Computed values

Calculations on ordered CoBr0.5Cl2.5 (Amm2, orthorhombic) with LDA (remark: doubtful: it includes the strain energy of another functional's geometry) yield a heat of formation of -0.80 eV atom⁻¹.